- SiMe3Cl adsorbed on bare α-Al2O3(1-102), coverage 0.82 per nm², reacted: split into SiC3H9 (on O) and Cl (on Al), 1 Si-Cl bond opened: HSE06-D3//r2SCAN+rVV10 (remark: not checked against measurements; other products may be lower) reactive adsorption energy from the gas (negative if exothermic) -1.80 eV
- extra hydrogen atom in an interstitial position near the boundary between Al₂O₃ (amorphous) and In₂O₃(001) (bixbyite), interface 1, 2.1 Å deep in bixbyite In₂O₃, binds 1 O when in charge state +1 and 1 In when in charge state -1: HSE (remark: one site in one model) total spin moment in charge state -1 0.00 Bohr magnetons, d_min of the H atom (bond to In, q = -1) 1.878 angstrom, intrinsic atomic orbital (IAO) partial charge of H in charge state -1 -0.25 e
- transition state of the gas-phase ligand exchange Pt(CH2CHCH2)2 + SiH3N(CH3)2 → Pt(CH2CHCH2)(N(CH3)2) + SiH3CH2CHCH2, 2-step reaction in the singlet state, step 2: ωB97X-D3(BJ) r(Pt–C) of the scissile bond 3.07 angstrom, Pt-C MBO (bond broken on reaction) 0.17, r(Si–N) of the scissile bond 3.27 angstrom, Si-N MBO (bond broken on reaction) 0.03, Pt-N bond distance (bond that forms during the reaction) 1.94 angstrom, Pt-N MBO (bond formed on reaction) 0.92
- hydroxylated (1̄11) surface of monoclinic HfO₂ with 2.3 terminal OH/nm² and 2.3 bridging OH/nm², band of the bend of OH bonded to two Hf (the 6th highest in wavenumber of 7 such; 2 modes per cell) at the reacting site before the step O-H* + O-Hf(OH)3* → (O)2Hf(OH)2* + H2O (earlier: HfCl4 binds at O-H and loses Cl as HCl, then H2O replaces the grafted group's Cl with OH, releasing HCl (three times)), cell covering 1.3 square nanometres: r2SCAN+rVV10 (remark: not checked against measurements) IR band intensity per simulation cell (electric field along the surface normal) 74 km/mol
- amorphous In-Ga-Zn oxide (In:Ga:Zn = 2:3:1), Ga atom (neighbours O at 1.78, 1.85, 1.89 and 1.89 Å; nearest metal In at 3.09 Å; 2.41 Å from the defect) at an O vacancy (charge +1; the missing O was bonded to 1 In and 2 Ga; nearest metals In at 1.4 Å, Ga at 2.0 Å, Ga at 2.4 Å, In at 3.3 Å and Zn at 3.5 Å): HSE06 on r2SCAN geometries (remark: not checked against measurements; a learned potential made the glass; this method's Ga and In couplings were 30 to 70% too small in two measured radicals; the isotropic part lacks core polarization; this form is never the stable one in HSE06) isotropic average Tr(A)/3 of the ⁶⁹Ga hyperfine tensor -13.3 MHz, ⁶⁹Ga hyperfine tensor eigenvalue closest to zero -12.9 MHz, intermediate-magnitude principal component of the gallium-69 hyperfine interaction -13.2 MHz, largest-magnitude ⁶⁹Ga A-tensor principal component -13.7 MHz
- hydroxylated (101) face of α-cristobalite SiO₂ with 4.9 OH nm⁻² present as single silanols, gain peak (mostly the O-H stretch of weakly hydrogen-bonded OH bonded to Si) in the infrared difference spectrum (after less before, reacting groups only, field normal to the surface, 20 cm-1 line width) of the step Hf-O-H* + SiMe3(NMe2) → Hf-O-SiMe3* + HNMe2 (earlier: HfCl4 binds at O-H and loses Cl as HCl, then H2O replaces the grafted group's Cl with OH, releasing HCl (three times)), cell covering 1.6 square nanometres: r2SCAN+rVV10 (remark: such values missed their lab check in r2SCAN+rVV10; the product may have lower forms) harmonic vibrational wavenumber ν̃ 3756 cm^-1
- the reaction AlH(Me-amd)* → Al(Me-amd)* + H* on Ni(111), Me-amd: N,N'-dimethylacetamidinate: harmonic transition-state theory on RPBE//rev-vdW-DF2 (remark: no saddle, as the path falls straight to the products) 200 °C forward rate constant, log10(k/s⁻¹) 13.0, 300 °C forward rate constant, log10(k/s⁻¹) 13.1, 400 °C forward rate constant, log10(k/s⁻¹) 13.1, log10 of the reverse rate constant in s⁻¹ at 300 °C, per site at unit coverages -4.7
- layered hexagonal (held flat) AlN with As on 2.08% of the anion sites, Al₄₈N₄₇As cell at its equilibrium lattice parameters: r²SCAN (remark: not checked against measurements) energy referenced to the wurtzite polymorph 259.2 meV per formula unit
- clean Ir(111), O atom (in CH2O; bonded to C, and to 2 Ir of the surface) of the adsorbed product of the step OMe* → H2C=O* + H* (earlier: OMe is adsorbed alone), coverage 0.98 × 10¹⁴ cm⁻²: PBEsol ΔSCF on r2SCAN+rVV10 geometries (remark: the product may have lower forms) O 1s BE (vs. EF, one-point calibration to experiment) 530.78 eV
- SiC (space group P6₃mc), interstitial hydrogen at a (0001) stacking fault, (4,1) in Zhdanov notation,, 4H, Zhdanov sequence towards the Si face, q = +1: PBEsol on rescaled r2SCAN geometries (VASP) (remark: not checked against measurements; uncertain by about 0.005 eV from the potential step across the fault) segregation energy at the lowest site near the fault centre, negative if bound, from the lower-energy side of the polar fault 0.015 eV
- gaseous AlMe2I, name: iododimethylaluminium: G0W0@ωB97X-D3(BJ)//ωB97X-D3(BJ) (remark: not checked against measurements) negative of the energy of occupied level 8 relative to vacuum, counted from the highest, degenerate levels grouped 20.9 eV, negative of the energy of occupied level 9 relative to vacuum, counted from the highest, degenerate levels grouped 22.2 eV, negative of the energy of occupied level 10 relative to vacuum, counted from the highest, degenerate levels grouped 22.2 eV
- hydrogen-passivated (2×1) reconstruction of the germanium (001) surface, outside the reaction site, reaction C3H7* → H* + C3H6(g) (β-hydride elimination; the group's β H atom goes to the Ge atom that bore the alkyl) at the two atoms of one dimer (Ge-C3H7 and Ge-H), cell cross-section 2.56 nm² parallel to the surface: rev-vdW-DF2//r2SCAN+rVV10 (remark: not checked against measurements) activation energy Ea 2.90 eV, Ea,rev (from adsorbed products) 1.75 eV
- gas-phase dissociation SbCl3(PMe3)⁺ (in loosely held pieces) → SbCl3 + PMe3⁺: ωB97M-V//ωB97X-D3(BJ) (remark: not checked against measurements) fragmentation energy at 0 K 0.64 eV
- Ni segregated to the coincidence interface between Rh(111) and TiN(001), one solute atom per 1.00 nm², with TiN strained 2.4% and -0.8% to fit a 16:11 surface-cell match at 4.3° rotation: GGA-PBEsol (remark: the same calculation in r2SCAN missed its lab check; an idealized interface, with no sites tried inside the TiN) Rice-Wang change in cleavage work per impurity atom (negative when embrittling), impurity left on the Rh side of the cleaved interface 0.12 eV
- amorphous In-Ga-Zn-O (In:Ga:Zn = 1:3:2), Ga atom (neighbours O at 1.85, 1.85, 1.85 and 1.87 Å; nearest metal Zn at 3.10 Å; 3.13 Å from the defect) at interstitial H (charge +1; as a hydroxyl; nearest metals Ga at 2.4 Å, Zn at 2.6 Å, In at 3.0 Å, Ga at 3.1 Å and Zn at 3.3 Å): r2SCAN ΔSCF (remark: not checked against measurements; a learned potential made the glass; without the cell's charged background, about 0.2 eV higher per unit of positive charge) XPS chemical shift ΔEb of the Ga 2p level relative to its mean in the defect-free film 0.37 eV
- glassy HfSiO₄, reaction Si-O + NH3 → Si-NH2 + H-O of one molecule with one Si-O bond, for one 1.59 Å bond taken as typical, with O (linking 1 Si and 1 Hf at 157°) displaced from the attacked Si (4-fold coordinated by O): transition-state theory on r2SCAN+rVV10 (remark: not checked against measurements; a learned potential made the glass; other bonds change too; may be several orders of magnitude too high; the search is unsure in glasses with a metal; includes the molecule's move from another atom, where it may react more easily; the attacked bond doesn't fully break; a higher saddle may lie on the way; no tunnelling or back reaction) log10 of the reaction rate constant k in s⁻¹ at 25 °C, starting from the molecular precursor state beside the bond -40.6